Simulation summary

formula; space group; case; functional; Curie temperature by linear response [K]
Co4Zn9; I-43m; transition: Curie; r2SCAN linear response, Monte Carlo; 693
Fe2Co3Al; P-3m1; transition: Curie; r2SCAN linear response, Monte Carlo; 1903